Computed values

1. vacuum-separated HfO₂ (-111) slab containing 6 cation layers and constructed from the monoclinic structure (space group P21/c), bare, defects per 44 Å²: 2 Y on Hf and 1 V_O, dopant position: middle layers: r2SCAN+rVV10 (remark: not checked against measurements; the k-mesh can miss a band edge) ionization energy (IE) on the side with the higher vacuum energy 6.86 eV, E_vac − E_VBM at the surface with the lower E_vac 6.33 eV, higher-vacuum-level-side electron affinity 3.39 eV, EA (lower-vacuum-level face) 2.86 eV, theoretical band gap Eg (counting any surface states) 3.47 eV
2. bare (110)-oriented Mo, band of the bend of CH bonded to two C and two Mo (mixed with the C-C stretch of CH bonded to two C and Mo; the highest in wavenumber of 7 such; one mode per cell) at the reacting site after the step RuCp2 → Ru(C5H5)* + C5H5*, 1.1 nm² per periodic cell: r2SCAN+rVV10 (remark: the product may have lower forms) weight of the assigned motion in the band 69 %
3. gas-phase dissociation S(NEtMe)2⁻ (in loosely held pieces) → S(NEtMe) + NEtMe⁻: ωB97M-V//ωB97X-D3(BJ) (remark: not checked against measurements; the ion is at best metastable) ΔE_diss(0 K) 1.04 eV
4. α-cristobalite SiO2(101) with 4.9 single silanols per nm², band of the C-C stretch of CH3 bonded to C (the lower in wavenumber of 2 such; one mode per cell) at the reacting site after the step O-HfCl3* + iPrOH → O-HfCl2(OiPr)* + HCl (earlier: HfCl4 binds at O-H and loses Cl as HCl), 1.6 nm² cell: DFT-PBEsol (remark: another conformer than in r2SCAN+rVV10; the product may have lower forms) average length of the stretching bonds 1.517 Å
5. bare (110)-oriented NiAl surface, ordered monolayer of the carboxylic acid C7HF5O2 (R-COOH → RCOO* + ½ H2, R = pentafluorophenyl): rev-vdW-DF2 (remark: not checked against measurements; a small difference, which magnifies errors) ΔE_rxn per additional molecule for a coverage change from 2.89 to 3.46 nm⁻² (exothermic if negative) -2.3 eV, ΔE_rxn per additional molecule for a coverage change from 3.46 to 4.33 nm⁻² (exothermic if negative) -1.9 eV
6. HfO₂ (amorphous, 6.7 surface OH per nm²), N atom (in a molecule with no bond to the surface; bonded to H and 2 Si; accepting an H bond from O, donating an H bond to O) of intact adsorbed SiMe3(NHSiMe3), surface concentration Γ = 0.84 nm⁻²: HSE06 ΔSCF on r2SCAN+rVV10 geometries (remark: not checked against measurements; one small patch, and a learned potential made the glass) shift in N 1s binding energy relative to N bonded to H and 2 Si in SiMe3(NHSiMe3) gas -0.47 eV
7. non-crystalline In-Zn oxide of metal composition In:Zn = 1:2, O atom (bonded to 1 In and 3 Zn; 3.18 Å from the defect) at an O vacancy (charge +2; the missing O was bonded to 2 In and 2 Zn; nearest metals Zn at 2.2 Å, Zn at 2.7 Å, In at 2.8 Å, In at 3.0 Å and Zn at 3.1 Å): HSE06 on r2SCAN geometries (remark: such values missed their lab check; a learned potential made the glass) nuclear quadrupole coupling constant C_Q of ¹⁷O -2.94 MHz
8. CH₃CH₂I on Ir(111) at an initial Cp coverage of 1.9 nm⁻², slab cell with a surface area of 1.61 nm²: optB88-vdW//rev-vdW-DF2 (remark: the same calculation in rev-vdW-DF2 missed its lab check on clean surfaces; the layer has a lower arrangement that the search missed) energy of adsorption (negative = exothermic) -0.99 eV